Ni7AuGa16S32 (space group C2/m); r2SCAN+rVV10; B0: 46 GPa
Y3Hf2Ge3 (space group No. 193); r2SCAN; B0: 97 GPa
ZrNTe (space group No. 129); r2SCAN; B0: 34 GPa
HfGe7Se16 (space group No. 81); r2SCAN+rVV10; B0: 22 GPa